Relaxed structures from a DFT study of SiH3 adsorbed on Rh(211) precovered with 3.7 Si per nm²

They can include metastable forms and reference structures, such as a clean host or a free molecule. Learned potentials proposed many of the starting structures, and made any amorphous part.

A slab (H3Rh72Si5), relaxed in rev-vdW-DF2 with the first 36 atoms held:
80
Lattice="10.4379 0 0 -2.0876 10.227 0 0 0 25" pbc="T T F"
Rh 9.394 0.852 6
Rh 7.307 2.557 6
Rh 5.219 4.261 6
Rh 3.131 5.966 6
Rh 1.044 7.67 6
Rh -1.044 9.375 6
Rh 3.479 0 6.778
Rh 1.392 1.704 6.778
Rh -0.696 3.409 6.778
Rh 7.654 5.114 6.778
Rh 5.567 6.818 6.778
Rh 3.479 8.523 6.778
Rh 5.915 0.852 7.556
Rh 3.827 2.557 7.556
Rh 1.74 4.261 7.556
Rh -0.348 5.966 7.556
Rh 8.002 7.67 7.556
Rh 5.915 9.375 7.556
Rh 0 0 8.334
Rh 8.35 1.704 8.334
Rh 6.263 3.409 8.334
Rh 4.175 5.114 8.334
Rh 2.088 6.818 8.334
Rh 0 8.523 8.334
Rh 2.436 0.852 9.112
Rh 0.348 2.557 9.112
Rh 8.698 4.261 9.112
Rh 6.611 5.966 9.112
Rh 4.523 7.67 9.112
Rh 2.436 9.375 9.112
Rh 6.959 0 9.89
Rh 4.871 1.704 9.89
Rh 2.783 3.409 9.89
Rh 0.696 5.114 9.89
Rh -1.392 6.818 9.89
Rh 6.959 8.523 9.89
Rh 9.393 0.838 10.602
Rh 7.294 2.558 10.606
Rh 5.204 4.247 10.585
Rh 3.134 5.95 10.608
Rh 1.029 7.668 10.605
Rh -1.051 9.364 10.58
Rh 1.368 1.688 11.429
Rh 9.726 3.392 11.446
Rh 5.549 6.798 11.449
Rh 3.469 8.502 11.45
Rh 1.397 10.221 11.413
Rh 7.639 5.095 11.455
Rh 5.91 0.829 12.204
Rh 3.824 2.562 12.195
Rh 1.709 4.253 12.213
Rh -0.366 5.951 12.219
Rh 8.001 7.672 12.209
Rh 5.906 9.352 12.208
Rh 8.367 1.706 12.947
Rh 6.231 3.417 12.943
Rh 2.089 6.833 12.947
Rh -0.001 8.573 12.926
Rh -2.053 10.208 12.95
Rh 4.193 5.098 12.955
Rh 2.44 0.857 13.72
Rh 6.554 5.965 13.849
Rh 0.343 2.503 13.882
Rh 4.482 7.637 13.863
Rh 2.386 9.355 13.887
Rh 8.659 4.157 13.954
Rh 6.992 0.056 14.537
Rh 4.846 1.713 14.476
Rh 2.798 3.4 14.475
Rh 6.969 8.588 14.534
Rh 0.77 5.17 14.561
Rh -1.336 6.891 14.564
Si 9.389 0.704 14.92
Si 7.111 2.456 14.906
Si 3.102 5.79 14.919
Si 0.914 7.648 14.91
H 6.046 5.632 15.373
H 8.398 8.162 15.5
Si 7.841 5.36 15.739
H 7.536 5.101 17.181

A slab (H3Rh72Si5), relaxed in rev-vdW-DF2 with the first 36 atoms held:
80
Lattice="10.4379 0 0 -2.0876 10.227 0 0 0 25" pbc="T T F"
Rh 9.394 0.852 6
Rh 7.307 2.557 6
Rh 5.219 4.261 6
Rh 3.131 5.966 6
Rh 1.044 7.67 6
Rh -1.044 9.375 6
Rh 3.479 0 6.778
Rh 1.392 1.704 6.778
Rh -0.696 3.409 6.778
Rh 7.654 5.114 6.778
Rh 5.567 6.818 6.778
Rh 3.479 8.523 6.778
Rh 5.915 0.852 7.556
Rh 3.827 2.557 7.556
Rh 1.74 4.261 7.556
Rh -0.348 5.966 7.556
Rh 8.002 7.67 7.556
Rh 5.915 9.375 7.556
Rh 0 0 8.334
Rh 8.35 1.704 8.334
Rh 6.263 3.409 8.334
Rh 4.175 5.114 8.334
Rh 2.088 6.818 8.334
Rh 0 8.523 8.334
Rh 2.436 0.852 9.112
Rh 0.348 2.557 9.112
Rh 8.698 4.261 9.112
Rh 6.611 5.966 9.112
Rh 4.523 7.67 9.112
Rh 2.436 9.375 9.112
Rh 6.959 0 9.89
Rh 4.871 1.704 9.89
Rh 2.783 3.409 9.89
Rh 0.696 5.114 9.89
Rh -1.392 6.818 9.89
Rh 6.959 8.523 9.89
Rh 9.394 0.835 10.612
Rh 7.292 2.556 10.604
Rh 5.207 4.246 10.586
Rh 3.133 5.952 10.604
Rh 1.027 7.667 10.611
Rh -1.057 9.358 10.592
Rh 1.377 1.696 11.424
Rh 9.724 3.396 11.45
Rh 7.652 5.092 11.433
Rh 5.546 6.811 11.433
Rh 3.47 8.502 11.45
Rh 1.386 10.211 11.424
Rh 5.912 0.827 12.205
Rh 3.827 2.556 12.193
Rh 1.715 4.254 12.205
Rh -0.369 5.95 12.236
Rh 8.001 7.669 12.21
Rh 5.904 9.351 12.236
Rh 8.361 1.716 12.947
Rh 2.097 6.831 12.947
Rh 6.239 3.429 12.956
Rh 4.2 5.094 12.956
Rh -0.026 8.549 12.957
Rh -2.056 10.206 12.957
Rh 2.44 0.858 13.721
Rh 6.585 5.934 13.729
Rh 0.346 2.513 13.881
Rh 8.657 4.207 13.881
Rh 4.478 7.618 13.881
Rh 2.393 9.364 13.881
Rh 6.981 0.092 14.539
Rh 4.857 1.725 14.472
Rh 2.806 3.399 14.472
Rh 0.781 5.154 14.539
Rh -1.306 6.827 14.607
Rh 6.948 8.608 14.606
Si 9.403 0.757 14.916
Si 7.135 2.515 14.928
Si 3.125 5.789 14.928
Si 0.949 7.659 14.916
Si 7.153 6.629 15.84
H 8.947 6.508 16.214
H 6.66 8.359 16.211
H 6.735 6.114 17.178

A slab (H3Rh72Si5), relaxed in rev-vdW-DF2 with the first 36 atoms held:
80
Lattice="10.4379 0 0 -2.0876 10.227 0 0 0 25" pbc="T T F"
Rh 9.394 0.852 6
Rh 7.307 2.557 6
Rh 5.219 4.261 6
Rh 3.131 5.966 6
Rh 1.044 7.67 6
Rh -1.044 9.375 6
Rh 3.479 0 6.778
Rh 1.392 1.704 6.778
Rh -0.696 3.409 6.778
Rh 7.654 5.114 6.778
Rh 5.567 6.818 6.778
Rh 3.479 8.523 6.778
Rh 5.915 0.852 7.556
Rh 3.827 2.557 7.556
Rh 1.74 4.261 7.556
Rh -0.348 5.966 7.556
Rh 8.002 7.67 7.556
Rh 5.915 9.375 7.556
Rh 0 0 8.334
Rh 8.35 1.704 8.334
Rh 6.263 3.409 8.334
Rh 4.175 5.114 8.334
Rh 2.088 6.818 8.334
Rh 0 8.523 8.334
Rh 2.436 0.852 9.112
Rh 0.348 2.557 9.112
Rh 8.698 4.261 9.112
Rh 6.611 5.966 9.112
Rh 4.523 7.67 9.112
Rh 2.436 9.375 9.112
Rh 6.959 0 9.89
Rh 4.871 1.704 9.89
Rh 2.783 3.409 9.89
Rh 0.696 5.114 9.89
Rh -1.392 6.818 9.89
Rh 6.959 8.523 9.89
Rh 9.398 0.838 10.607
Rh 7.291 2.556 10.605
Rh 5.211 4.253 10.586
Rh 3.131 5.948 10.611
Rh 1.028 7.669 10.605
Rh -1.056 9.362 10.587
Rh 9.731 3.386 11.449
Rh 7.651 5.1 11.421
Rh 5.551 6.811 11.422
Rh 3.457 8.505 11.449
Rh 1.38 1.689 11.455
Rh 1.374 10.209 11.457
Rh 5.894 0.829 12.197
Rh 3.836 2.561 12.207
Rh 1.726 4.234 12.226
Rh -0.352 5.939 12.208
Rh 8 7.672 12.193
Rh 5.887 9.364 12.204
Rh 8.345 1.722 12.949
Rh 6.239 3.451 12.944
Rh 2.098 6.826 12.948
Rh 4.2 5.092 12.959
Rh -0.024 8.532 12.952
Rh -2.08 10.21 12.953
Rh 6.61 5.974 13.721
Rh 2.39 0.806 13.819
Rh 0.281 2.521 13.863
Rh 8.645 4.25 13.882
Rh 4.515 7.626 13.885
Rh 2.408 9.323 13.879
Rh 7.016 0.042 14.53
Rh 4.961 1.724 14.513
Rh 0.712 5.201 14.541
Rh 9.027 6.84 14.472
Rh 6.97 8.515 14.473
Rh 2.76 3.487 14.612
Si 9.354 0.679 14.92
Si 7.175 2.544 14.929
Si 3.139 5.856 14.918
Si 0.878 7.616 14.923
H 1.902 0.324 15.299
Si 3.151 1.578 15.902
H 2.163 3.186 16.106
H 2.904 1.17 17.319

A slab (H3Rh72Si5), relaxed in rev-vdW-DF2 with the first 36 atoms held:
80
Lattice="10.4379 0 0 -2.0876 10.227 0 0 0 25" pbc="T T F"
Rh 9.394 0.852 6
Rh 7.307 2.557 6
Rh 5.219 4.261 6
Rh 3.131 5.966 6
Rh 1.044 7.67 6
Rh -1.044 9.375 6
Rh 3.479 0 6.778
Rh 1.392 1.704 6.778
Rh -0.696 3.409 6.778
Rh 7.654 5.114 6.778
Rh 5.567 6.818 6.778
Rh 3.479 8.523 6.778
Rh 5.915 0.852 7.556
Rh 3.827 2.557 7.556
Rh 1.74 4.261 7.556
Rh -0.348 5.966 7.556
Rh 8.002 7.67 7.556
Rh 5.915 9.375 7.556
Rh 0 0 8.334
Rh 8.35 1.704 8.334
Rh 6.263 3.409 8.334
Rh 4.175 5.114 8.334
Rh 2.088 6.818 8.334
Rh 0 8.523 8.334
Rh 2.436 0.852 9.112
Rh 0.348 2.557 9.112
Rh 8.698 4.261 9.112
Rh 6.611 5.966 9.112
Rh 4.523 7.67 9.112
Rh 2.436 9.375 9.112
Rh 6.959 0 9.89
Rh 4.871 1.704 9.89
Rh 2.783 3.409 9.89
Rh 0.696 5.114 9.89
Rh -1.392 6.818 9.89
Rh 6.959 8.523 9.89
Rh 9.391 0.836 10.611
Rh 7.296 2.552 10.616
Rh 5.204 4.242 10.583
Rh 3.133 5.953 10.603
Rh 1.034 7.67 10.604
Rh -1.059 9.352 10.58
Rh 1.377 1.683 11.428
Rh 9.74 3.399 11.442
Rh 7.654 5.1 11.419
Rh 5.542 6.801 11.433
Rh 1.383 10.209 11.433
Rh 3.467 8.513 11.461
Rh 5.906 0.842 12.226
Rh 3.832 2.554 12.212
Rh 1.734 4.24 12.209
Rh -0.351 5.941 12.202
Rh 7.999 7.674 12.199
Rh 5.885 9.364 12.221
Rh 6.256 3.441 12.933
Rh 2.102 6.809 12.948
Rh -2.058 10.209 12.942
Rh 8.366 1.712 12.967
Rh 4.216 5.095 12.957
Rh -0.032 8.55 12.951
Rh 2.435 0.87 13.718
Rh 6.625 5.972 13.723
Rh 0.341 2.515 13.874
Rh 8.659 4.237 13.887
Rh 4.524 7.596 13.883
Rh 2.339 9.277 13.914
Rh 2.788 3.433 14.529
Rh 0.741 5.164 14.539
Rh 9.038 6.825 14.475
Rh 7.012 8.518 14.48
Rh 4.89 1.767 14.602
Rh 7.095 0.066 14.725
Si 9.475 0.696 14.925
Si 7.168 2.558 14.893
Si 3.126 5.793 14.921
Si 0.846 7.584 14.908
H 4.023 2.813 15.662
Si 3.002 10.12 15.935
H 4.844 9.607 16.202
H 2.668 9.801 17.358
